| Formula | Space group | System | experiment | Theory | Remark | Result |
|---|---|---|---|---|---|---|
| La₄GaTe₃ | No. 221 | - | - | r2SCAN+rVV10 | - | net moment 0.0 μB/atom |
| Y₂Ir₆Ga₉ | No. 191 | - | - | DFT-r2SCAN | - | net moment 0.0 μB/atom |
| NiScAlO4 | P4122 | (110) surface | - | r2SCAN+U | may be polar | surface energy 2.4 J/m2 |
| CuPN₂ | No. 122 | - | - | DFT-r2SCAN | - | net moment 0.0 μB/atom |
| alpha-Cs2MoO4 | Pnma | - | - | r2SCAN+U | - | net moment 0.0 μB/atom |
| ordered MnCoNiSn₀.₅Ge₀.₅ | No. 115 | - | - | DFT-r2SCAN | - | energy of formation -0.2 eV/atom |
| Tm2ZrNi2 | Pnnm | - | - | DFT-r2SCAN | - | bulk modulus 77 GPa |
| SmAgTe₂ | No. 113 | - | - | DFT-HSE06 | 4f levels left out | theoretical least direct gap 1.47 eV; theoretical band gap with spin-orbit coupling 1.37 eV |
| fcc ruthenium monohydride | - | (111) surface plane | - | RPBE | - | adsorption energy of H by RPBE -0.46 eV |
| Gd3LuMgSi3O13 | P63 | - | - | DFT-HSE06 | - | energy of formation -3.3 eV/atom |
| ScZn3As3 | P63mc | - | - | DFT-r2SCAN | - | theoretical least direct gap 0.56 eV; theoretical band gap with spin-orbit coupling 0.00 eV |
| K₂SrAl₄Si₄ | No. 139 | (001) surface plane | - | DFT-r2SCAN | - | surface energy 0.1 J/m2 |
| Ce3Zr9C8N4 | Pmm2 | - | - | DFT-r2SCAN | the magnetic order is undecided | largest atomic moment 0.35 μB; magnetisation 0.00 T; size of the spin polarisation at Fermi level 0.00 %; lead of parallel spins over the best other order 0.0 meV per magnetic atom |
| CuZnTiO₄ | No. 91 | - | - | DFT-HSE06 | - | largest atomic moment 0.75 μB; magnetisation 0.00 T; lead of parallel spins over the best other order -5 meV per magnetic atom |
| Co₄Ge | No. 198 | - | - | DFT-r2SCAN | - | volume 12 Å³/atom |
| ordered Mg₀.₅Hg₀.₅O | No. 166 | - | - | the study of doping limits (r2SCAN, against HSE06's band edges) | - | p-type doping limit above the valence-band top -0.07 eV; n-type doping limit below the conduction-band bottom -0.50 eV |
| KIr₂As₂ | No. 139 | - | - | DFT-r2SCAN | - | theoretical band gap 0.0 eV |
| ordered TiTe₁.₅S₀.₅ | No. 12 | - | - | r2SCAN+rVV10 | - | volume 26 Å³/atom |
| LaTh3C4 | R-3m | - | - | DFT-r2SCAN | - | net moment 0.0 μB/atom |
| Ti3B4O6N4 | P312 | - | - | DFT-r2SCAN | - | net moment 0.0 μB/atom |
| B₄As₃P | No. 121 | (102) surface plane | - | DFT-r2SCAN | - | surface energy 1.7 J/m2 |
| CrB-type YSi | Cmcm | - | formation enthalpy = -135 kJ/mol (298 K) | r2SCAN+rVV10 | - | energy of formation -0.9 eV/atom |
| CoNi2 | P-3m1 | - | - | DFT-r2SCAN | - | volume 11 Å³/atom |
| TlCl₂ | No. 88 | - | - | r2SCAN+rVV10 | - | energy of formation -1.0 eV/atom |
| Bi₆SeO₁₂ | No. 148 | - | - | DFT-r2SCAN | - | density 8.81 g/cm³; energy above competing phases 103 meV/atom; cohesive energy 3.77 eV/atom |
| AgIn₇Ga₂₄O₄₈ | No. 1 | - | - | DFT-HSE06 | - | density 6.10 g/cm³ |
| PtSi2 | Fm-3m | element: Pt | - | DFT-r2SCAN | - | surface energy of the lowest termination of the easiest face 0.83 J/m²; work function of the lowest termination of the easiest face 4.47 eV; share of Pt in the easiest face as seen from above 31 % |
| GdY₂Sc₂ZrO₈(O₂)₂ | No. 8 | - | - | PBE0 | - | largest atomic moment 6.85 μB; magnetisation 0.00 T; lead of parallel spins over the best other order -1 meV per magnetic atom |
| Gd2MoO6 | C2/c | - | - | DFT-r2SCAN | - | energy of formation -3.1 eV/atom |
| CaCoSi | No. 62 | - | - | DFT-r2SCAN | - | bulk modulus 73 GPa |
| RbCuWTe4 | I-4 | - | - | r2SCAN+rVV10 | - | volume 33 Å³/atom |
| NiFeAs₄O₈ | No. 117 | - | - | r2SCAN+U | - | bulk modulus 67 GPa |